First-principles data

1. orthorhombic Co2N in Pnnm, under +3.6% shear between [010] and [100]: hybrid DFT (HSE06) calculated E_gap 0.00 eV
2. La2PtAl3 in R-3m, at 0.5 GPa: hybrid DFT (HSE06) calculated E_gap 0.00 eV
3. Ag7Sn in Fm-3m, +1.5% biaxial strain in the (111) plane, other dimensions held: DFT (LDA) near-Fermi-level density of states (DOS, window half-width ≈ 0.2 eV) 0.251 states/eV per atom, total energy per atom referenced to zero strain 6.498 meV atom⁻¹, average in-plane stress (σxx + σyy)/2 (tensile > 0) 3.964 GPa
4. tetragonal CaCo2PSi in I4mm: DFT-PBEsol compression modulus 131 GPa